formula & space group & theory & V/N [A^3/atom] \\
\hline
monoclinic CaF₅Ru & P2₁/c, #14 & r2SCAN meta-GGA & 14.5 \\